WC predicts that KNaCdS$_2$ (I-4m2) has an electron band mass of 0.23 m0.